First-principles data

Calculations on orthorhombic CoSc2HfO6 (Ibca) with r²SCAN+U (remark: the magnetic order is undecided) yield a largest atom-resolved magnetic moment of 2.63 μB, a μ_0M_s of 0.00 T and an energy change from FM to the most stable non-FM ordering of -1 meV per magnetic atom.